DFT results

| Crystal | Space group | Theory | Result |
|---|---|---|---|
| intermetallic Mg5PdPt6 | Immm, #71 | DFT-r2SCAN | 4d orbital population per Pd atom (occupied states) 9.5; centroid of the occupied Pd 4d PDOS (EF = 0) -2.64 eV; 5d orbital population per Pt atom (occupied states) 9.3; centroid of the occupied Pt 5d PDOS (EF = 0) -3.04 eV |
| Ba8Ag2Al | Cm | DFT-r2SCAN | 5p orbital population per Ba atom (occupied states) 6.0; centroid of the occupied Ba 5p PDOS (EF = 0) -14.62 eV; 4d orbital population per Ag atom (occupied states) 9.9; centroid of the occupied Ag 4d PDOS (EF = 0) -4.84 eV; 3p orbital population per Al atom (occupied states) 3.4; centroid of the occupied Al 3p PDOS (EF = 0) -0.79 eV |
| NiC2N4H2 | Pnnm, #58 | DFT-r2SCAN | 3d orbital population per Ni atom (occupied states) 8.3; normalized first moment of the occupied Ni 3d projected density of states about the VBM -2.05 eV; 2p orbital population per C atom (occupied states) 2.0; normalized first moment of the occupied C 2p projected density of states about the VBM -5.47 eV; 2p orbital population per N atom (occupied states) 4.0; normalized first moment of the occupied N 2p projected density of states about the VBM -5.00 eV |
| lanthanum iron silicide (La3Fe2Si7) | Cmmm, #65 | DFT-r2SCAN | 3p orbital population per Si atom (occupied states) 2.7; centroid of the occupied Si 3p PDOS (EF = 0) -3.03 eV |